Mn3Fe2O2F8 in P-421m, tetragonal, transition: Néel; r2SCAN fit to orders; Curie-Weiss temperature from energy mapping -584 K